Calculations on gaseous CClBrI2 (name: bromochlorodiiodomethane) with G0W0@ωB97X-D3(BJ)//ωB97X-D3(BJ) (remark: not checked against measurements) yield an IE of occupied level 11, numbered from the top with degenerate levels merged of 21.9 eV, an IE of occupied level 12, numbered from the top with degenerate levels merged of 23.0 eV, an IE of occupied level 13, numbered from the top with degenerate levels merged of 25.2 eV and an IE of occupied level 14, numbered from the top with degenerate levels merged of 27.7 eV.